1. Pd2ZrIn [Fm-3m], (331) surface: r²SCAN work function φ 4.27 eV
2. YCo3B2 [P6/mmm], (30-31) surface, no spin: RPBE work function φ 3.80 eV
3. Sc2HfN [Immm], (105) surface: r2SCAN+rVV10 work function φ 3.05 eV
4. monoclinic YHf$_2$N$_3$ [C2/m], (10$\bar{1}$)-oriented surface: r²SCAN work function φ 1.72 eV
5. orthorhombic Tb$_2$Ni$_2$Al [Immm], (112)-oriented surface, spin polarisation off: r²SCAN work function φ 3.51 eV
6. monoclinic Ba$_2$W$_2$N$_5$ [P2$_1$/c], (100)-oriented surface: r²SCAN work function φ 1.49 eV
7. orthorhombic Sc$_6$Pt$_5$Ag [Immm], (112)-oriented surface: r²SCAN work function φ 3.41 eV
8. Cu9Au5 [R-3m], (0001) surface: r²SCAN work function φ 4.48 eV
9. A15 V$_3$Pd, (210)-oriented surface: r²SCAN work function φ 4.18 eV
10. cubic TiW [Fd$\bar{3}$m], (100)-oriented surface: r²SCAN work function φ 3.68 eV
11. half-Heusler YPdBi [F$\bar{4}$3m], (100)-oriented surface: r²SCAN work function φ 3.53 eV
12. tetragonal Nb$_5$Se$_2$ [I4/mmm], (001)-oriented surface: vdW-DF3-opt2 work function φ 4.31 eV
13. Fe8Al [I4/mmm], (211) surface: r²SCAN work function φ 4.16 eV
14. CaIn2P2 [P63/mmc], (10-10) surface: r²SCAN work function φ 3.42 eV
15. Heusler Pd$_2$TiIn, (110)-oriented surface: r²SCAN work function φ 4.34 eV
16. HfNb3C4 [R-3m], (01-18) surface: r²SCAN work function φ 3.51 eV